compound	space group	system	functional	remark	lowest ω_opt(Γ) (< 0 if imaginary) [1/cm]
CrFeIr4Ge2	R-3m	-	PET-OMat-S (machine-learned potential)	-	42.18
merenskyite (PdTe2)	-	ε_biax = -2% in the (0001) plane	GGA-PBE	-	80.82
Ge2SbAlTe5	P3m1	-	DFT-LDA	-	12.49
LaBi2O4Cl	P4/mmm	+0.75% shear, axes [110] and [001]	r2SCAN meta-GGA	-	51.73
V2N	P-3m1	-	r2SCAN meta-GGA	-	214.4
ordered Hf0.5Zr0.5S1.5Se0.5	P3m1	-	MACE-MPA-0+D3(BJ) (machine-learned potential)	-	23.26
ordered BiSbSe1.5Te1.5	Cm	under an applied pressure of 3 GPa	PET-MAD-S 1.6+D3(BJ) (machine-learned potential)	-	35.73
tetragonal BaTiO3	P4mm	+2.4% biaxial strain in the (100) plane	rigid-ion Morse (force field)	doubtful	184.2
Al2NP	R3m	-	GGA-PBEsol	-	147.5
Rb3Cl2I	P-6m2	-	MACE-MPA-0+D3(BJ) (machine-learned potential)	-	42.44
ordered PbS0.5Se0.5	-	freestanding sheet	PET-OMAD-S (machine-learned potential)	-	18.83
Al2PSb	R3m	at 6 GPa	PET-OMat-S (machine-learned potential)	-	53.57
BaHg3	Pm-3m	-	GGA-PBEsol	-	15.81
GaAlNP	P3m1	-	SevenNet-l3i5 (machine-learned potential)	-	54.71
Si-XII	-	ε_biax = +1% in the (0001) plane	GGA-PBEsol	-	122.2
PbGePAs	R3m	-	MACE-MPA-0+D3(BJ) (machine-learned potential)	-	12.55